AlVO4 [Fd-3m] | TM | conduction-band effective mass: 2.83 m_0
Ga2AlB2P5 [Cm] | r2SCAN meta-GGA | conduction-band effective mass: 0.35 m_0
β-As2Te3, two-dimensional (2D) nanosheet, 1-layer | MVS | conduction-band effective mass: 0.14 m_0
CsRbNa2Cu2P2 [Pm] | DFT (PBEsol) | conduction-band effective mass: 0.24 m_0